DFT results

zinc-blende GaP (space group F-43m), (110) surface, 7.8 Å film
functional: PET-MAD-S 1.6 (machine-learned potential)
surface energy per unit area: 0.87 J/m2
experimental value: surface energy = 1.9 J/m² (zinc-blende, (110) face)

In2CS (space group P3m1), (11-20) surface, 5.7 Å film
functional: PET-MAD-S 1.6 (machine-learned potential)
surface energy per unit area: 0.94 J/m2

BaMg2 (space group P63/mmc), (10-10) surface, 11.2 Å film
functional: AM05
remark: doubtful: it includes the strain energy of another functional's geometry
surface energy per unit area: 0.68 J/m2

MnP-type zirconium monotelluride(100) surface, 14.8 Å thick layer
functional: GGA-PBE
surface energy per unit area: 1.28 J/m2

C54 titanium digermanide(010) surface, 6.4 Å thick layer
functional: SevenNet-0 (machine-learned potential)
surface energy per unit area: 0.82 J/m2

Cd₂SSe(11-20) surface (space group R3m, rhombohedral), 4.3 Å thick layer
functional: PET-MAD-S 1.6 (machine-learned potential)
surface energy per unit area: 0.34 J/m2

Ni2B (space group I4/mcm), (101) surface, 4.8 Å film
functional: vdW-DF-cx
remark: doubtful: it includes the strain energy of another functional's geometry
surface energy per unit area: 2.75 J/m2

Hf₂PtCu(110) surface (space group P4/mmm, tetragonal), 7.0 Å thick layer
functional: RPBE
remark: doubtful: it includes the strain energy of another functional's geometry
surface energy per unit area: 1.48 J/m2